Simulation summary

According to SevenNet-l3i5 (machine-learned potential), ZrNiCuSi2 (space group I-4m2, #119) has an elastic modulus C44 of 59.40 GPa, a ν_H of 0.350, a longitudinal sound velocity v_l (polycrystalline) of 6.064 km s⁻¹, a polycrystalline transverse sound velocity of 2.916 km s⁻¹ and an elastic-constant Debye temperature T_D of 403.5 K.
At the rVV10 level, Ga2Te2S3 (space group C2/m, #12) shows a volume per atom of 26.5 Å³ per atom.
At the OFR2 level, MgZnCd5Te7 (space group Cm, #8) (remark: doubtful: it includes the strain energy of another functional's geometry) shows an energy relative to the composition-weighted average of Mg2Cd5Te7 and Zn2Cd5Te7 in their Imm2 forms of 0.759 meV/atom.
According to PET-OMat-S (machine-learned potential), HgCdSn2Se4 (space group C2/m, #12) has a volume per atom of 26.2 Å³ per atom.
At the DFT-PBEsol level, Au9CdIn2 (space group P-3m1, #164) shows a computed band-gap energy of 0.00 eV.
According to MS2, Sr2Zn2GeSn (space group P-6m2) (on the lattice of Ba2Zn2GeSn) (remark: doubtful) has an electronic DOS in a window of about ±0.2 eV centered on the Fermi energy of 0.303 states/eV per atom.
At the MACE-MPA-0 (machine-learned potential) level, Pt2AuCu (space group P4/mmm, #123) shows a volume per atom of 15.3 Å³ per atom.
According to DFT (LDA), Al4AsP3 (space group Pmm2, #25) has a ΔE_f of -0.57 eV per atom.